SrGa₂Se₄ [Cccm] ((010) in-plane biaxial strain of +2.4%) was studied in LDA, where its theoretical direct band gap equals 2.051 eV.
MnFe3 [Cmmm] was studied in LDA, where its a-axis length equals 4.787 angstrom, its unit-cell parameter b equals 6.775 angstrom, its lattice parameter c equals 2.394 angstrom, its density ρ equals 9.514 g cm⁻³, its average nearest-neighbor distance equals 2.394 angstrom and its shortest interatomic distance involving Fe equals 2.394 angstrom.